Computed values

We ran PET-MAD-S 1.6 (machine-learned potential) on In3GaAlSb5 (Imm2) and found that its Debye temperature Θ<sub>D</sub> from the average sound velocity is 216.3 K. We ran r2SCAN+D3(BJ) on monoclinic PtTaSe<sub>3</sub>Te (Cm, No. 8) (ε<sub>biax</sub> = +1% in the (100) plane) and found that its d<sub>max</sub> from Ta to its first coordination shell is 3.131 Å and its out-of-plane strain ε<sub>⊥</sub> for the (100) orientation is -1.009 %. We ran HSE06+D3 on monoclinic C<sub>2</sub>As<sub>2</sub>F<sub>12</sub>N<sub>2</sub>Te<sub>4</sub> (P2<sub>1</sub>/c, No. 14) and found that its volume per atom is 19 Å^3/atom. We ran DFT-r2SCAN on monoclinic Al<sub>2</sub>PtSr (P2<sub>1</sub>/m, No. 11) and found that its D(E) averaged from about 0.4 eV below to about 0.4 eV above E<sub>F</sub> is 0.439 states/eV per atom, its Hill-averaged shear modulus G<sub>H</sub> is 39.41 GPa, its Young's modulus (Voigt–Reuss–Hill average) is 98.41 GPa, its polycrystalline Poisson's ratio ν (Hill average) is 0.249, its polycrystalline longitudinal elastic wave velocity v<sub>l</sub> is 4.339 km s⁻¹ and its S-wave velocity of the polycrystalline material is 2.510 km s⁻¹. When trigonal Al<sub>5</sub>InN<sub>6</sub> (P3m1, No. 156) (ε<sub>biax</sub> = -1% in the (0001) plane) is calculated with DFT-r2SCAN, the calculated E<sub>gap</sub> is 1.8 eV. When triclinic HgCu<sub>2</sub>SiSeTe<sub>3</sub> (P1, No. 1) is calculated with PET-OMAD-S (machine-learned potential) (remark: without LO-TO splitting), the maximum zone-center phonon frequency (no LO-TO splitting) is 347 cm⁻¹. We ran PET-OMAD-S (machine-learned potential) on MgHgSn2Sb4 (I-4) and found that its bulk modulus B<sub>0</sub> is 43 GPa. When Pb2FeNbO6 (Fm-3m) (+2.4% uniaxial strain along [110], other dimensions held) is calculated with DFT-PBEsol (remark: not the ground state), the total magnetic moment per atom is 0.5 μB/atom. When Ag2HgSiSeTe3 (Cm) is calculated with PET-MAD-S 1.6+D3(BJ) (machine-learned potential), the bulk modulus B<sub>0</sub> is 38 GPa. When orthorhombic NdNiAl₂ (Cmcm) ([001] axis strained uniaxially by -2%) is calculated with PET-OMat-S (machine-learned potential), the volume per atom is 19 Å^3/atom. When rhombohedral Bi<sub>2</sub>Sr<sub>3</sub>Se<sub>6</sub> (R-3m, No. 166) (ε_[1-100] = +2.4%, uniaxial) is calculated with rev-vdW-DF2, the average electron effective mass is 0.23 m_e. When orthorhombic PbH<sub>3</sub>BrClF (Pnma, No. 62) is calculated with DFT (LDA), the harmonic average of the effective mass of holes over crystal directions is 2.573 m_e. When Lu2C (P-3m1) is calculated with DFT (LDA), the formation energy per atom is -0.3 eV/atom. We ran MS1 on YLuN2 (P-3m1) (at 16 GPa) and found that its photon energy at which the absorption coefficient reaches 10 μm⁻¹ is 0.965 eV, its power reflection coefficient at 589 nm is 26.65 %, its real refractive index (589 nm) is 2.828, its real refractive index (193 nm) is 2.443 and its extinction coefficient κ (λ = 193 nm) is 0.968. We ran PBEsol+DMFT on MnPt2Al (Cmmm) (remark: not the ground state) and found that its largest long-lived d-shell local moment in the paramagnetic state is 3.737 μ_B and its largest instantaneous d-electron local moment is 3.860 μ_B. We ran DFT-HSE06 on Cu6TaVTe8 (P-4m2) (+1% biaxial strain in the (110) plane) and found that its calculated E<sub>gap</sub> is 1.5 eV. We ran PBEsol+D3(BJ) on trigonal BeCaAsH (P3m1, No. 156) and found that its volume per atom is 14 Å^3/atom. We ran mBJ on trigonal Cd<sub>3</sub>BeMg<sub>2</sub>Te<sub>6</sub> (P3m1, No. 156) (ε<sub>biax</sub> = -1% in the (0001) plane) and found that its average electron effective mass is 0.20 m_e. We ran DFT-r2SCAN on Ag3Cd2SbO6 (C2/m) (remark: doubtful) and found that its harmonic average of the effective mass of holes over crystal directions is 3.097 m_e. When tetragonal SnMgKRbTe<sub>4</sub> (P4<sub>2</sub>22, No. 93) is calculated with MACE-MPA-0 (machine-learned potential), the Hill-averaged shear modulus G<sub>H</sub> is 8.04 GPa, the Young's modulus (Voigt–Reuss–Hill average) is 21.00 GPa, the largest normal-mode wavenumber at the simulation cell's Brillouin-zone center is 216.4 cm⁻¹, the energy per atom referenced to the I222 atomic arrangement is 67.74 meV atom⁻¹, the polycrystalline Poisson's ratio ν (Hill average) is 0.307 and the polycrystalline longitudinal elastic wave velocity v<sub>l</sub> is 2.538 km s⁻¹. When tetragonal CuZrGe (P4/nmm, No. 129) is calculated with MS2, the formation energy per atom is -0.7 eV/atom. We ran MACE-MPA-0 (machine-learned potential) on In2GaPBi2 (I-4m2) and found that its volume per atom is 33 Å^3/atom. When Fe2Ni (Immm) (-1% biaxial strain in the (010) plane) is calculated with DFT-PBEsol, the total magnetic moment per atom is 1.9 μB/atom. We ran PET-OMat-S (machine-learned potential) on tetragonal Ga<sub>5</sub>Mn<sub>2</sub> (P4/mbm, No. 127) (ε<sub>biax</sub> = -3% in the (001) plane) and found that its strain energy is 24.06 meV atom⁻¹ and its mean in-plane stress (negative in compression) is -9.064 GPa.